Calculated properties

pristine Cu(111), surface Cu atom (bonded to H and 9 Cu; level with the adsorbate-free surface's top heavy atom; one of 3 alike) beside reacted SiH3Cl (split into ClH2Si (on Cu) and H (on Cu)), surface coverage 1.14 nm⁻² by r2SCAN on r2SCAN+rVV10 geometries (remark: other products may be lower) -> initial-state Bader charge of Cu (no core hole) 0.09 e, q_Bader(Cu) with the core hole (hole charge included) 0.59 e